Compound	System	Functional	Remark	Result
pristine W(110)	reaction Mo(CO)6 → Mo(CO)6* (between the inhibitors) at a full inhibitor layer of isopropanol (bound by iPrOH → C3H7O* + ½ H2; 4.0 per nm²), supercell area 1.48 nm², p_gas = 10 Pa	transition-state theory on optB88-vdW//r2SCAN+rVV10	not checked against measurements; from a constrained structure, not a true saddle; the inhibitors move aside, over an unknown barrier; the top may be a constrained point on the way into the layer; with estimated vibrations	activation energy for reaction out of the adsorbed state from the Arrhenius equation at 250 °C 1.43 eV; decadic logarithm of the rate coefficient in s⁻¹ for reaction out of the adsorbed state at 250 °C -3.4; log10 k_r (reverse reaction, k_r in s⁻¹) at 250 °C -16.6; log10 of the reactive sticking probability at 250 °C -15.2
amorphous SiO2 with 4.1 OH per nm²	reaction O-H* + WCl5 → O-WCl4* + HCl at a full inhibitor layer of bis(dimethylamino)dimethylsilane (bound by SiMe2(NMe2)2 + H* → SiC4H12N* + C2H7N; 2.1 per nm²), less one molecule per cell,, 1.45 nm² cell, gas at 10 Pa	transition-state theory on HSE06-D3(BJ)//r2SCAN+rVV10	not checked against measurements; one patch of a glass that a learned potential made; the reference layer relaxed to a lower form; the slab has a lower form; with estimated vibrations	activation energy for reaction out of the adsorbed state from the Arrhenius equation at 400 °C 0.99 eV; decadic logarithm of the rate coefficient in s⁻¹ for reaction out of the adsorbed state at 400 °C 5.8; log10 k_r (reverse reaction, k_r in s⁻¹) at 400 °C 8.7; log10 of the reactive sticking probability at 400 °C -4.7
H/Si(100)-(2×1) at one H per dimer atom	reaction Si-H* + Ru(cymene)(chd) → Si-Ru(cymene)(chd·H)* (Ru(cymene)(chd) = (1,3-cyclohexadiene)(p-cymene)ruthenium), supercell area 1.18 nm², p_gas = 10 Pa	transition-state theory on r2SCAN+rVV10	this method missed its lab check on sticking probabilities; a lower path may exist; crowded by its periodic images; the saddle covers only part of the step; with estimated vibrations	activation energy for reaction out of the adsorbed state from the Arrhenius equation at 250 °C 1.47 eV; log10 of the pre-exponential factor for the reaction from the adsorbed state in s⁻¹ at 250 °C 13.3; decadic logarithm of the rate coefficient in s⁻¹ for reaction out of the adsorbed state at 250 °C -0.8; log10 of the one-way (forward) rate per site in s⁻¹ at 250 °C, with no reverse reaction -8.7
pristine Ru(0001)	reaction Hf(MeCp)2Me(OMe) → C14H19HfO* + H* (by C-H scission; Hf(MeCp)2Me(OMe) = methoxo(methyl)bis(methylcyclopentadienyl)hafnium) at a full inhibitor layer of butylphosphonic acid (bound by BuPO3H2 → PC4H10O3* + ½ H2; 5.7 per nm²), less one molecule per cell,, supercell area 1.57 nm², p_gas = 10 Pa	transition-state theory on optB88-vdW//r2SCAN+rVV10	not checked against measurements; a higher saddle may lie on the way; an unconfirmed saddle; the reference layer relaxed to a lower form; with estimated vibrations	activation energy for reaction out of the adsorbed state from the Arrhenius equation at 250 °C 2.96 eV; decadic logarithm of the rate coefficient in s⁻¹ for reaction out of the adsorbed state at 250 °C -18.0; log10 of the reactive sticking probability at 250 °C -27.4
a-Si3N4 with an areal density of 4.3 per nm² for NH2 and 4.3 per nm² for NH	reaction [C5H7O2]* + Ru(dmpd)2 → dmpd* + [C5H7O2]Ru(dmpd) (Ru(dmpd)2 = bis(2,4-dimethylpentadienyl)ruthenium) at a full inhibitor layer of acetylacetone (enol) (bound by Hacac + NH2* → C5H7O2* + NH3; 3.4 per nm²), supercell area 1.16 nm², p_gas = 10 Pa	transition-state theory on rev-vdW-DF2//r2SCAN+rVV10	not checked against measurements; from a constrained structure, not a true saddle; its edge-sharing tetrahedra may be unusually reactive; one patch of a glass that a learned potential made; the slab has a lower form; with estimated vibrations	activation energy for reaction out of the adsorbed state from the Arrhenius equation at 250 °C 7.77 eV; decadic logarithm of the rate coefficient in s⁻¹ for reaction out of the adsorbed state at 250 °C -62.0; log10 of the reactive sticking probability at 250 °C -76.1
TiN(100) (clean surface)	reaction [C4H9S]* + MoOF4 → F* + [C4H9S]MoOF3* at a full inhibitor layer of butanethiol (bound by BuSH → C4H9S* + ½ H2; 5.6 per nm²), supercell area 1.78 nm², p_gas = 10 Pa	transition-state theory on r2SCAN+rVV10	not checked against measurements; from a constrained structure, not a true saddle; its electronic state is in doubt; the adsorbed precursor is ionized, so this holds only at about one per cell; the reference layer relaxed to a lower form; the top may be a constrained point on the way into the layer; with estimated vibrations	activation energy for reaction out of the adsorbed state from the Arrhenius equation at 400 °C 1.25 eV; log10 of the pre-exponential factor for the reaction from the adsorbed state in s⁻¹ at 400 °C 12.2; decadic logarithm of the rate coefficient in s⁻¹ for reaction out of the adsorbed state at 400 °C 2.8; log10 of the one-way (forward) rate per site in s⁻¹ at 400 °C, with no reverse reaction -4.6
OH-covered wurtzite CoO(0001) (5.7 bridging OH/nm²) as a model for the native oxide on Co	reaction [C4H9S]* + MoCl5 → Cl* + [C4H9S]MoCl4 at a full inhibitor layer of butanethiol (bound by BuSH + OH* → C4H9S* + H2O; 5.7 per nm²), supercell area 1.40 nm², p_gas = 10 Pa	transition-state theory on HSE06-D3(BJ)//r2SCAN+rVV10	not checked against measurements; a higher saddle may lie on the way; from a constrained structure, not a true saddle; its electronic state is in doubt; with estimated vibrations	activation energy for reaction out of the adsorbed state from the Arrhenius equation at 400 °C 1.74 eV; decadic logarithm of the rate coefficient in s⁻¹ for reaction out of the adsorbed state at 400 °C -0.7; log10 of the reactive sticking probability at 400 °C -15.9
amorphous HfO2 film surface with an areal OH density of 6.7/nm²	reaction [C6H6N]* + HfI4 → I* + [C6H6N]HfI3 at a full inhibitor layer of aniline (bound by aniline + OH* → C6H6N* + H2O; 4.2 per nm²), less one molecule per cell,, supercell area 1.19 nm², p_gas = 10 Pa	transition-state theory on HSE06-D3(BJ)//r2SCAN+rVV10	not checked against measurements; from a constrained structure, not a true saddle; one patch of a glass that a learned potential made; the constraint may raise the top; with estimated vibrations	activation energy for reaction out of the adsorbed state from the Arrhenius equation at 250 °C 0.79 eV; decadic logarithm of the rate coefficient in s⁻¹ for reaction out of the adsorbed state at 250 °C 4.6; log10 of the reactive sticking probability at 250 °C -3.7
amorphous Al2O3 film surface with an areal OH density of 7.2/nm²	reaction Mo(CO)6 → Mo(CO)5* + CO at a full inhibitor layer of 1,2,4-triazole (bound by triazole + OH* → C2H2N3* + H2O; 2.7 per nm²), less one molecule per cell,, supercell area 1.11 nm², p_gas = 10 Pa	transition-state theory on HSE06-D3(BJ)//r2SCAN+rVV10	not checked against measurements; one patch of a glass that a learned potential made; the slab has a lower form; with estimated vibrations	activation energy for reaction out of the adsorbed state from the Arrhenius equation at 250 °C 1.29 eV; decadic logarithm of the rate coefficient in s⁻¹ for reaction out of the adsorbed state at 250 °C -0.1; log10 k_r (reverse reaction, k_r in s⁻¹) at 250 °C 6.6; 250 °C desorption rate constant of the gaseous product, as log10(k/s⁻¹) 12.9; log10 of the reactive sticking probability at 250 °C -11.2
bare Co(0001)	reaction MoCl5 → MoCl4* + Cl* at a full inhibitor layer of aniline (bound by aniline → C6H6N* + ½ H2; 2.0 per nm²), less one molecule per cell,, 1.47 nm² cell, gas at 10 Pa	transition-state theory on r2SCAN+rVV10	not checked against measurements; an unconfirmed saddle; with estimated vibrations	activation energy for reaction out of the adsorbed state from the Arrhenius equation at 400 °C 0.36 eV; log10 of the pre-exponential factor for the reaction from the adsorbed state in s⁻¹ at 400 °C 13.2; decadic logarithm of the rate coefficient in s⁻¹ for reaction out of the adsorbed state at 400 °C 10.5; log10 k_r (reverse reaction, k_r in s⁻¹) at 400 °C 9.7; log10 of the one-way (forward) rate per site in s⁻¹ at 400 °C, with no reverse reaction 4.1
hydroxylated monoclinic ZrO2(-111), with 4.5 bridging OH per nm²	reaction O-H* + HfCp(OMe)3 → O-Hf(OMe)3* + CpH (HfCp(OMe)3 = (cyclopentadienyl)trimethoxohafnium), 1.33 nm² cell, gas at 10 Pa	transition-state theory on optB88-vdW//r2SCAN+rVV10	r2SCAN+rVV10 missed its lab check on sticking probabilities; includes a rearrangement of the surface	activation energy for reaction out of the adsorbed state from the Arrhenius equation at 250 °C 0.59 eV; decadic logarithm of the rate coefficient in s⁻¹ for reaction out of the adsorbed state at 250 °C 8.6
amorphous TiO2 film surface with an areal OH density of 4.1/nm²	reaction C6H6N* + H2 → aniline + H* at a full inhibitor layer of aniline (bound by aniline + OH* → C6H6N* + H2O; 2.7 per nm²), supercell area 1.46 nm², p_gas = 10 Pa	transition-state theory on rev-vdW-DF2//r2SCAN+rVV10	r2SCAN+rVV10 missed its lab check on layers' densities and losses; one patch of a glass that a learned potential made	activation energy for reaction out of the adsorbed state from the Arrhenius equation at 250 °C 1.14 eV; decadic logarithm of the rate coefficient in s⁻¹ for reaction out of the adsorbed state at 250 °C -0.5; log10 k_r (reverse reaction, k_r in s⁻¹) at 250 °C 7.5; −k_B d ln k_des/d(1/T) of the gaseous product at 250 °C 0.93 eV; 250 °C desorption rate constant of the gaseous product, as log10(k/s⁻¹) 9.0; log10 of the reactive sticking probability at 250 °C -13.3